DFT results

Crystal	Functional	Remark	Result
Pnma YF3(010) on Fd-3m La2Hf2O7(110)	r²SCAN+rVV10 with HSE06 band edges	-	E$_{v}$(YF$_{3}$) - E$_{v}$(La$_{2}$Hf$_{2}$O$_{7}$) -3.37 eV; E$_{c}$(YF$_{3}$) - E$_{c}$(La$_{2}$Hf$_{2}$O$_{7}$) 1.04 eV
AgInS$_{2}$(110) (I$\bar{4}$2d) contacted by HfC(100) (Fm$\bar{3}$m)	r²SCAN+rVV10 with HSE06 band edges	this method failed a lab check: a barrier's change between two metals on one substrate	Schottky barrier height for electrons 0.43 eV; Schottky barrier height for holes 1.02 eV
ScPt$_{3}$/β-Ga$_{2}$O$_{3}$(100)	r2SCAN	-	interfacial energy 0.57 J/m²
a-Mg$_{0.7}$Zr$_{0.3}$O$_{1.3}$ on a 4H-SiC substrate	r2SCAN	a learned potential made the glass	mass density of the insulator 3.918 g/cm^3; electronic contribution to the insulator's dielectric constant 3.462
SiC(110) (F$\bar{4}$3m) deposited on Cr$_{2}$O$_{3}$(01$\bar{1}$2) (R$\bar{3}$c)	r²SCAN+rVV10	-	separation work 1.67 J/m²; smallest cross-interface atomic separation 1.57 Å; interface dipole 1.58 eV
YPd$_{3}$/InAlAs$_{2}$(001)	r²SCAN with HSE06 band edges	this method failed its lab check	Schottky barrier height for electrons 0.54 eV; Schottky barrier height for holes 0.82 eV
monolayer WSSe (Se side down)/HfTe$_{2}$	r²SCAN+rVV10 with HSE06 band edges	this method failed a lab check: a barrier's change between two contacts, against spectra	Schottky barrier height for electrons 1.523 eV; Schottky barrier height for holes 0.407 eV
interface of Ga$_{0.875}$Al$_{0.125}$N with Ga$_{0.6875}$Al$_{0.3125}$N grown on GaN(0001)	HSE06 with spin–orbit coupling	this method failed a lab check: barrier for holes	E$_{v}$(Ga0.875Al0.125N) - E$_{v}$(Ga0.6875Al0.3125N) 0.123 eV